DFT results

Formula	Space group	System	Theory	Remark	Result
Y8BTe4S3	R-3m, no. 166	-	optPBE-vdW	-	density of electronic states g(E) within roughly 0.4 eV on either side of the Fermi level 0.344 states/eV per atom
Sr5BiAs2	I4/mcm, no. 140	-	HSE06 hybrid DFT	-	density of electronic states g(E) within roughly 0.4 eV on either side of the Fermi level 0.272 states/eV per atom
1T-NbS2	-	-	TM	-	density of electronic states g(E) within roughly 0.4 eV on either side of the Fermi level 0.529 states/eV per atom
CrRh2Ni5	Pbam, no. 55	neutral Cr on the Ni site (Cr_{Ni}) (site 2 of 3), 32 atoms/cell	vdW-DF-C09	-	density of electronic states g(E) within roughly 0.4 eV on either side of the Fermi level 1.436 states/eV per atom
PdCu4Sb	F-43m, no. 216	neutral Cu monovacancy (V_{Cu}), 24 atoms/cell	HSE06 hybrid DFT	-	density of electronic states g(E) within roughly 0.4 eV on either side of the Fermi level 0.343 states/eV per atom
URhGa5	P4/mmm	Ta substituting for U, 1 in 4	DFT-LDA	doubtful	density of electronic states g(E) within roughly 0.4 eV on either side of the Fermi level 0.725 states/eV per atom; electron spin polarization in an energy window around EF 1.71 %; net spin magnetic moment per cell 1.981 μB; largest atomic spin magnetic moment 1.357 μB
La2Rh3Zn	R-3m, no. 166	neutral Zn on the Rh site (Zn_{Rh}), 24 atoms/cell	HSE03	-	density of electronic states g(E) within roughly 0.4 eV on either side of the Fermi level 0.370 states/eV per atom
NbSnS2Se2	P-3m1, no. 164	-	HSE12s	-	density of electronic states g(E) within roughly 0.4 eV on either side of the Fermi level 0.257 states/eV per atom
Hf2TiNi4Si4	Immm, no. 71	neutral Si on the Ni site (Si_{Ni}), 33 atoms/cell	HSE12	-	density of electronic states g(E) within roughly 0.4 eV on either side of the Fermi level 0.263 states/eV per atom
Ag5Al3	I4mm, no. 107	Ag-site Li (Li_{Ag}) (site 2 of 4), dopant: Li, 20%	MN12-L	-	density of electronic states g(E) within roughly 0.4 eV on either side of the Fermi level 0.244 states/eV per atom
SrHfIr2Al	I-4m2	Ta substituting for Hf, 1 in 5	GGA-PBEsol	-	density of electronic states g(E) within roughly 0.4 eV on either side of the Fermi level 0.527 states/eV per atom
Hf2TaAlC3	R3m, no. 160	neutral C on the Al site (C_{Al}), 28 atoms/cell	GGA-PBEsol	-	density of electronic states g(E) within roughly 0.4 eV on either side of the Fermi level 0.316 states/eV per atom